Simulation summary

VCoGe2 (P4/nmm) / DFT (r2SCAN) / density of states within about 0.4 eV of the Fermi level 0.746 states/eV per atom
ordered Ta0.5Nb0.5B2 (P6/mmm), 1 + 1 superlattice / WC / density of states within about 0.4 eV of the Fermi level 0.328 states/eV per atom
NbMoSe4 (R3m), 1 + 1 superlattice / HSE06+D3(BJ) / density of states within about 0.4 eV of the Fermi level 0.315 states/eV per atom
Rh3Pt (I4/mmm) / rSCAN / density of states within about 0.4 eV of the Fermi level 1.483 states/eV per atom
TaNi2 (I4/mmm) / MS2 / density of states within about 0.4 eV of the Fermi level 0.486 states/eV per atom
TaRuSi (P-6m2) / DFT (LDA) / density of states within about 0.4 eV of the Fermi level 0.552 states/eV per atom
MnB (I4_1/amd) / DFT (r2SCAN) / density of states within about 0.4 eV of the Fermi level 0.367 states/eV per atom / spin polarisation near the Fermi level 10.36 % / largest spin moment on one atom 2.262 μB
MoRh2Ga (I4/mmm) / DFT (r2SCAN) / density of states within about 0.4 eV of the Fermi level 0.756 states/eV per atom
NbPt2 (Immm) / LDA (VWN) / density of states within about 0.4 eV of the Fermi level 0.569 states/eV per atom
Ta5VAu2 (P-4m2) / rMS-RPBEl / density of states within about 0.4 eV of the Fermi level 0.963 states/eV per atom / spin polarisation near the Fermi level 12.92 % / largest spin moment on one atom 1.399 μB
ordered Ta0.5Nb0.5N (Pbcm), 2 + 2 superlattice / DFT (PBEsol) / density of states within about 0.4 eV of the Fermi level 0.199 states/eV per atom / shear modulus (Hill average) 220.2 GPa / Young's modulus (Hill average) 546.6 GPa / Poisson's ratio (Hill average) 0.241 / longitudinal speed of sound in a polycrystal 7.334 km/s / transverse speed of sound in a polycrystal 4.283 km/s
CoNiAlSi2 (P2/c), 2 + 2 superlattice / DFT (r2SCAN) / density of states within about 0.4 eV of the Fermi level 0.207 states/eV per atom